Simulation summary

FeRu3CoNi2 [Amm2]; GGA-PBEsol (remark: doubtful: the cell and its end members may not have kept one structure); ΔE_mix vs. Fmm2 Fe4CoNi2 and Fmm2 Ru4CoNi2 7.828 meV/atom